Simulation summary

## bare (-111) surface of monoclinic ZrO2, surface O atom (bonded to 2 Zr, and to Hf of the adsorbate; 0.1 Å below the adsorbate-free surface's top heavy atom; one of 2 alike) beside the adsorbed product of the step HfCl3* → HfCl2* + Cl* (earlier: HfCl4 dissociates at its bond to Cl), adsorption density 0.75 nm⁻²
r2SCAN+rVV10 results
remark: the product may have lower forms
shortest O–Zr bond: 2.15 Å
largest bond length d(O–Zr): 2.27 Å
O(surface)-Hf(adsorbate) bond distance: 2.07 Å